DFT results

crystal & symmetry & theory & remark & result \\
\hline
Ta$_{2}$K$_{2}$SeS$_{3}$ & P3m1 & DFT-PBEsol & without LO-TO splitting & highest zone-center phonon frequency 384 cm⁻¹ \\
CaMgS2 & P4/mmm & DFT-r2SCAN & - & formation energy -1.99 eV per atom \\